single Cu adatom on a free monolayer of MoS2, with one top S in 16 missing, adsorbed without reacting with the surface | PBEsol (remark: the same calculation in r2SCAN+rVV10 missed its lab check) | energy gain on adsorption of an isolated atom, E(slab) + E(free atom) − E(adatom/slab) 3.27 eV
bond-cleaving attack of HF, accompanied by H3PO4, on the Si–N bond of the Si3N4 cluster model Si(NHSiH3)2F-NHSiH3 in water, associative mechanism, 3 additional explicit waters, preformed etchant complex at 1 mol/L | r2SCAN-D4/SMD//B3LYP-D4 (remark: this method missed its lab check; ωB97M-V's Si-N barriers are far below those from measured etch rates) | Gibbs free energy barrier at 25 °C (largest rise from the reactants or any preceding minimum, including off-path minima) 72.2 kJ/mol | log10 of the pseudo-first-order Eyring rate constant per bond in s⁻¹ at 25 °C and 1 mol/L preassociated etchant 0.1
gas-phase reaction e + ReO2F3 → ReOF3 + O⁺ + 2e | r2SCAN-D4//ωB97X-D3(BJ) (remark: not checked against measurements) | thermochemical threshold at 0 K 19.85 eV
gaseous (ethyldimethylamine)trihydridoaluminium (AlH3(NEtMe2)), C atom (bonded to 3 H and C), molecule in vacuo | r2SCAN+rVV10 | C-H bond distance 1.09 angstrom | bond distance R(C–C) 1.51 angstrom
substrate-free Hf0.5Zr0.5O2 film with a thickness of 8 cation layers, cut parallel to the (011) plane of the polar Pca21 crystal, polar axis c, Hf and Zr in alternate planes, with 1 × (O²⁻ added on the positive face and O²⁻ taken off on the negative face) per 37 Å² cell | one-shot HSE06 on r2SCAN+rVV10 orbitals and geometries (remark: not checked against measurements; includes the effect of the field from its faces' net charge; it may have no barrier to the lower form; only metastable) | slab energy in excess of the bulk crystal divided by the total area of both surfaces 1.679 J m-2 | energy with respect to the bulk monoclinic (P21/c) phase 557.2 meV per cation
amorphous In-Ga-Zn oxide (In:Ga:Zn = 2:1:1), In atom (neighbours O at 2.13, 2.20, 2.21, 2.23, 2.23 and 2.25 Å; nearest metal Zn at 3.08 Å; 4.31 Å from the defect) at interstitial H (charge 0; as H on metal; nearest metals Zn at 1.7 Å, In at 2.5 Å, Ga at 2.6 Å, In at 2.7 Å and In at 2.7 Å) | r2SCAN (remark: a learned potential made the glass; this form is never the stable one in HSE06) | site-projected s spin magnetisation (PAW sphere) -0.002 electrons | spin-up minus spin-down p occupancy of the atom's PAW sphere 0.000 electrons | d-projected spin population within the atomic PAW sphere 0.001 electrons
single interstitial Co atom in a-SiOCN:H with 11% H, charge state -1, E_F at midgap, averaged over the lowest-energy site of each cell | PBEsol on r2SCAN geometries (remark: not checked against measurements; the glass is a bond-switching model; this method may prefer other sites) | solution energy relative to bulk Co 3.23 eV | incorporation energy relative to an isolated Co atom -2.59 eV
Al–N bond cleavage by aqueous HF in [Al(OH)3–NH2]⁻ (a cluster model of AlN in alkaline solution), 1 M etchant, 3 more waters treated explicitly, bond from the metal to the incoming group forms first | ωB97M-V/C-PCM//B3LYP-D4 (remark: this method missed its lab check; the change with temperature is unreliable; the metal has fewer neighbors than in many solids, so may react far more easily than its film; the metal may hold too few waters; ωB97M-V's barriers on metals are below measured ones) | log10 of the Eyring rate constant per bond (s⁻¹) at 80 °C and 1 M etchant 11.8